crystal & symmetry & method & computed SOC-corrected band gap [eV] \\
\hline
tetragonal Pt$_3$Co & P4/mmm, tetragonal & r2SCAN meta-GGA & 0.00 \\
Rb4AgPu3O12 & Im-3m & r2SCAN meta-GGA & 0.73 \\
orthorhombic Rh$_5$Sb & Cmmm, orthorhombic & r2SCAN meta-GGA & 0.00 \\
rhombohedral Sb$_4$Se$_3$ & R-3m, rhombohedral & HSE06 hybrid DFT & 0.10 \\
MgZn3(CO3)4 & R-3 & HSE06 hybrid DFT & 5.98 \\
monoclinic TiPuCa$_2$N$_4$ & P2/m, monoclinic & r2SCAN meta-GGA & 0.00 \\
tetragonal Ir$_9$NiV$_2$ & P4/mmm, tetragonal & r2SCAN meta-GGA & 0.00 \\
tetragonal Ir$_5$MgSc$_4$ & P4/mmm, tetragonal & r2SCAN meta-GGA & 0.00 \\
rhombohedral IrMgSr$_2$ & R3m, rhombohedral & r2SCAN+rVV10 & 0.00 \\
Fe2Ni6Pt & C2/m & r2SCAN meta-GGA & 0.00 \\
orthorhombic V$_4$Bi$_3$LaO$_{16}$ & C222, orthorhombic & HSE06 hybrid DFT & 3.71 \\
tetragonal Sn$_2$Cu$_4$MgSc & P4/mmm, tetragonal & r2SCAN meta-GGA & 0.00 \\
MnPt3Ge & P-1 & r2SCAN meta-GGA & 0.00 \\
triclinic Be$_8$Na$_5$RbO$_{11}$ & P-1, triclinic & HSE06 hybrid DFT & 5.54 \\
tetragonal Zn$_2$IrNi$_9$ & P4/mmm, tetragonal & r2SCAN meta-GGA & 0.00 \\
Zr5Si3Bi & P63/mcm & r2SCAN meta-GGA & 0.00 \\